Computed values

Na3Li3P2 (P3m1) by GW (G₀W₀@PBEsol) => computed direct gap E_g,dir 1.741 eV